crystal; symmetry; theory; result
Sr2InRh3O8; R3m; r2SCAN+SOC; "valence spin splitting 11 meV; valence spin splitting coefficient α 0.09 eV Å; conduction spin splitting 0.00 meV"
Y5MgPd6; Immm; DFT (r2SCAN); "mean Bader charge (Y) 1.66 e; mean Bader charge (Mg) 1.50 e; mean Bader charge (Pd) -1.63 e"
Ca3MnN3; Cmcm; DFT (r2SCAN); "gap slope with pressure 0.6 meV/GPa; theoretical gap slope with log volume -0.06 eV; theoretical least direct gap slope with log volume 1.19 eV; log moment slope with log volume 0.65; hydrostatic bulk modulus 95.3 GPa"
NaPb2ScO6; R3; r2SCAN shifted to the HSE06 gap; "refractive index at long wavelengths 2.29; electronic permittivity 5.27; refractive index at 589 nm 2.60; birefringence at long wavelengths 0.064; birefringence at 589 nm 0.116; onset of direct absorption at 1 per μm 2.08 eV"
HfP2S6; R3; r2SCAN+rVV10; "elastic constant (C11) 70.5 GPa; elastic constant (C12) 20.4 GPa; elastic constant (C13) 2.0 GPa; elastic constant (C33) 29.2 GPa; elastic constant (C44) 7.7 GPa; elastic constant (C14) -0.5 GPa"
Pd3Au; I4/mmm; DFT (r2SCAN); "electrons per atom (filled shells, Pd 4d) 9.3; band centre from the Fermi level (filled shells, Pd 4d) -2.26 eV; electrons per atom (filled shells, Au 5d) 9.7; band centre from the Fermi level (filled shells, Au 5d) -3.93 eV"
strontium niobium oxynitride; I4cm; DFT (r2SCAN); "energy above hull 17 meV/atom; cohesive energy 6.28 eV/atom; density 5.61 g/cm³"
CsPbYO3; P21/m; r2SCAN+rVV10 shifted to the HSE06 gap; "refractive index at 589 nm (at 17° from a) 2.03; refractive index at 589 nm (at 22° from c) 2.12; refractive index at 589 nm (along b) 2.15"
Ba2Pd6AuBi; R-3; DFT (r2SCAN); "absorption of a small sphere in water (400 to 700 nm) 22 μm²/μm³; absorption of a small sphere in water (700 to 1350 nm) 6.8 μm²/μm³"
TiRuP; Pnma; DFT (r2SCAN); "mean Bader charge (Ti) 1.47 e; mean Bader charge (Ru) -0.53 e; mean Bader charge (P) -0.94 e"
NbPd8; I4/mmm; DFT (r2SCAN); theoretical band gap 0.0 eV
RbY3Ag2Te6; C2/m; r2SCAN+rVV10; theoretical band gap 1.3 eV
CsNiPu2S4; Cmcm; DFT (r2SCAN); "plasma frequency 0.99 eV; rms Fermi velocity 1.63 ×10⁵ m/s; resistivity times mean free path 87.2 ×10⁻¹⁶ Ω m²; lowest plasma frequency 0.56 eV; highest plasma frequency 1.22 eV; resistivity times mean free path along best axis 55.2 ×10⁻¹⁶ Ω m²"
Co2MnV3(PO4)6; P1; r2SCAN+U; "hole mass (at 15° from [1−1−1]) 7.4 m_e; hole mass (at 16° from [111]) 29 m_e"
Y4AuC2Bi; P-6m2; DFT (r2SCAN); states at Fermi level with spin-orbit coupling 0.38 per eV per atom
ScCu8Au3; P3m1; DFT (r2SCAN); "states at the Fermi level per eV per atom of its element (Sc 3d) 0.93; states at the Fermi level per eV per atom of its element (Cu 3d) 0.099; states at the Fermi level per eV per atom of its element (Au 5d) 0.067"